Computed values

a Si vacancy defect near the (001) Si/Si2N2O interface (d = 9.0 Å into Si from interface 2, 4 bonded Si neighbours) was studied in HISS (remark: one site in one model; a nearby site is lower; a lower state of another sort isn't counted; the defect moves or rebonds away from this site; a broken-symmetry spin state; the same calculation in HSE06 missed its lab check), where its effective correlation energy U (charge 0) equals 0.76 eV. Within HSE06 on r2SCAN geometries, GaSb (F-43m) with a substitutional zinc concentration of 1.1×10²¹ cm⁻³ (6.25% of the gallium sublattice) (non-SOC calculation, ordered array of charge-neutral dopants, undoped r2SCAN+rVV10 cell parameters) (remark: not checked against measurements) is found to have a shift of the valence band edge on doping (aligned at the host's cores) of 0.120 eV, a spectral weight kept by the valence band edge of 99 %, a share of the valence band edge on Zn of 1.7 %, a shift of the conduction band edge on doping (aligned at the host's cores) of 0.115 eV, a spectral weight kept by the conduction band edge of 95 % and a share of the conduction band edge on Zn of 1.4 %.